Computed values

KPt2Se3 (R-3m) by r2SCAN, of the electrons alone, at long wavelengths -> Δn 1.186, refractive index 3.020